PtLaGe₃(1 0 0) surface (I4mm, tetragonal), slab thickness = 4.5 Å | HISS | work function: 4.4 eV
Ag₂Au₂Sr(1 0 0) surface (I4/mmm, tetragonal), slab thickness = 8.3 Å | vdW-DF3-opt2 | work function: 3.8 eV